DFT results

Q: What does r2SCAN meta-GGA give for solute Y atoms in hafnium [P6_3/mmc, hexagonal] (remark: this method missed its lab check on differences between solutes)?
A: The Q_vac (equilibrium, from the most stable site) is 3.41 eV.